First-principles data

the reaction RuCp2* → Ru(cyclo[CCHCHCHCH])(Cp)* + H* on Ru(0001) precovered with 10.1 O per nm² (cell cross-section 1.59 nm^2) was studied in harmonic transition-state theory on rev-vdW-DF2 (remark: this method missed its lab check on clean surfaces' barriers; the barrier may be too low, as DFT didn't follow the whole path; any barrier to entering the layer is left out; may be too fast, as any rise to the separated fragments isn't counted), where its log10 of the unblocked reaction probability per gas-surface encounter at 300 °C (no blocking by the layer) equals 0.0.

splitting of chemisorbed SiClI3 into adsorbed SiClI2 and an iodine adatom on Si-terminated TaSi2(10-12) was studied in harmonic transition-state theory on RPBE//rev-vdW-DF2, where its log10 of the reactive sticking coefficient at 300 °C equals -10.0.

the reaction Cu(acac)2* → Cu(acac)* + acac* on Al-terminated θ-CuAl2(001) precovered with 5.5 C2H5 per nm² (1.83 nm² cell, acac: acetylacetonate) was studied in harmonic transition-state theory on optB88-vdW//rev-vdW-DF2 (remark: the same calculation in rev-vdW-DF2 missed its lab check on clean surfaces' barriers; the surface itself rearranges; the layer rearranges into a higher form than its reference, and a lower one may exist; getting through the layer probably has a higher barrier; may be too fast, as any rise to the separated fragments isn't counted), where its log10 of the unblocked reaction probability per gas-surface encounter at 300 °C (no blocking by the layer) equals -0.1.

Within harmonic transition-state theory on rev-vdW-DF2, the reaction Mo(CH2CHCH2)Cp(CO)2* → Mo(CH2CHCH2)(CO)2* + (Cp)* on Mo(110) precovered with 11.4 H per nm² (1.75 nm² cell) (remark: this method missed its lab check on clean surfaces' barriers; a lower path may have been missed; only an estimate, as no saddle converged; may be too fast, as any rise to the separated fragments isn't counted; DFT didn't follow the whole path) is found to have a log10 of the unblocked reaction probability per gas-surface encounter at 300 °C (no blocking by the layer) of -7.1.

Within harmonic transition-state theory on optB88-vdW//rev-vdW-DF2, the reaction N2H4* → 2 NH2* on Ir(111) precovered with 1.2 (MeCp) per nm² (1.61 nm² cell) (remark: the same calculation in rev-vdW-DF2 missed its lab check on clean surfaces' barriers; any barrier to entering the layer is left out) is found to have a log10 of the unblocked reaction probability per gas-surface encounter at 300 °C (no blocking by the layer) of 0.0.

Within harmonic transition-state theory on r2SCAN+rVV10//rev-vdW-DF2, the elementary step *O2 → 2 *O on Rh(111) in the presence of 1.9 adsorbed EtCp per nm² (cell cross-section 1.57 nm^2) (remark: the same calculation in rev-vdW-DF2 missed its lab check on clean surfaces' barriers; any barrier to entering the layer is left out; the slab's lower magnetic state isn't used) is found to have a log10 of the unblocked reaction probability per gas-surface encounter at 300 °C (no blocking by the layer) of 0.0.

the reaction Co(CO)4* → Co(CO)3* + CO* on Co(0001) was studied in harmonic transition-state theory on r2SCAN+rVV10//rev-vdW-DF2 (remark: the same calculation in rev-vdW-DF2 missed its lab check on barriers; it probably has a faster way to split; further bonds break past the saddle), where its log10 of the reactive sticking coefficient at 300 °C equals 0.0.

the reaction AlH3(N(CH3)3)* → AlH3* + N(CH3)3* on Al-terminated RuAl(100) precovered with 14.9 Al per nm² (1.07 nm² cell) was studied in harmonic transition-state theory on RPBE//rev-vdW-DF2 (remark: the barrier may be far too high, as the path may not begin at the reactant's lowest pose; the layer is metastable; only an estimate, as no saddle converged; may be too fast, as any rise to the separated fragments isn't counted), where its log10 of the reactive sticking coefficient at 300 °C equals -4.2.

Within harmonic transition-state theory on optB88-vdW//rev-vdW-DF2, the reaction SiH3N(CH3)2* → N(CH3)2* + SiH3* on Si-terminated tetragonal MoSi2(112) precovered with 12.1 O per nm² (cell cross-section 1.24 nm^2) (remark: the same calculation in rev-vdW-DF2 missed its lab check on clean surfaces' barriers; the layer has a lower arrangement that the search missed; the surface itself rearranges; may include a further rebuilding of the surface; any barrier to entering the layer is left out; may be too fast, as any rise to the separated fragments isn't counted) is found to have a log10 of the unblocked reaction probability per gas-surface encounter at 300 °C (no blocking by the layer) of -3.9.

the reaction H2O* → OH* + H* on Si-terminated CoSi2(111) precovered with 5.4 SiCl per nm² (cell cross-section 1.12 nm^2) was studied in harmonic transition-state theory on r2SCAN+rVV10//rev-vdW-DF2 (remark: the same calculation in rev-vdW-DF2 missed its lab check on clean surfaces' barriers; any barrier to entering the layer is left out), where its log10 of the unblocked reaction probability per gas-surface encounter at 300 °C (no blocking by the layer) equals -0.7.

Within harmonic transition-state theory on RPBE//rev-vdW-DF2, the reaction TiCpCl3* → TiCl3* + (Cp)* on Si-terminated C54-TiSi2(111) precovered with 8.8 Cl per nm² (cell cross-section 1.36 nm^2) (remark: the surface itself rearranges; counts from the reactant's rearranged layer; the top may be too high, as its layer is in a higher form than the reactant's; the search may have missed a lower arrangement of the layer; may include a further rebuilding of the surface; a lower path may have been missed; only an estimate, as no saddle converged; may be too fast, as any rise to the separated fragments isn't counted) is found to have a log10 of the unblocked reaction probability per gas-surface encounter at 300 °C (no blocking by the layer) of -46.3.

AlH(CH3)F(ads) → AlHF(ads) + CH3(ads) on mixed-terminated (Al/Ir) IrAl(110) was studied in harmonic transition-state theory on rev-vdW-DF2 (remark: this method missed its lab check on barriers), where its log10 of the reactive sticking coefficient at 300 °C equals 0.0.